compound, case, method, remark, reaction energy (from the separated reactants to the adsorbed products) [eV], reaction energy (from the separated reactants to the separated products) [eV], desorption energy of the gaseous product [eV]
a-HfO2 slab with 6.7 surface OH per nm², "reaction C2H5S* + H2O → EtSH + OH* at a full inhibitor layer of ethanethiol (bound by EtSH + OH* → C2H5S* + H2O; 3.3 per nm²), 1.19 nm² cell", rev-vdW-DF2//r²SCAN+rVV10, r2SCAN+rVV10 missed its lab check on layers' densities and losses; one patch of a glass that a learned potential made; the reference surface relaxed to a lower form, -0.55, 0.03, 0.58